* monoclinic Cs2Ga2P2O (space group C2/m, monoclinic): DFT (r2SCAN) enthalpy of formation -0.98 eV/atom
* tetragonal Rh2PdZn3(1 0 1) (space group P4/mmm, tetragonal), 11.3 Å film: SOGGA (remark: doubtful: it includes the strain energy of another functional's geometry) surface energy per unit area 2.25 J m⁻²
* tetragonal ZnPbS2 (space group P4/mmm, tetragonal): DFT (r2SCAN) V/N 21.8 Å³/atom
* tetragonal Pb3Sn2SeTe4(1 1 0) (space group I4/mmm, tetragonal), 12.6 Å film: optB88-vdW VBM depth below vacuum 4.54 eV